DFT results

Crystal & Case & Theory & Remark & O 1s XPS BE shift variability between sites (1 SD, n = 32) [eV] \\
\hline
low-density a-InGaZnO$_{4}$ (ρ = 5.24 g/cm³) & O atom (of those within 4 Å) whose 1s level changes most at an O vacancy (charge +2) & HSE06 ΔSCF on r2SCAN geometries & not checked against measurements; a learned potential made the glass; some sites aren't minima in HSE06; most sites include a lasting rearrangement of the glass & 0.58 \\